First-principles data

Within CCSD(T)//ωB97X-D3(BJ), the process ZrCl3(O2CH)(g) + e⁻ → ZrCl2(O2CH)(g) + Cl⁺(g) + 2e⁻ (remark: not checked against measurements) is found to have a thermochemical threshold energy at 0 K of 17.62 eV.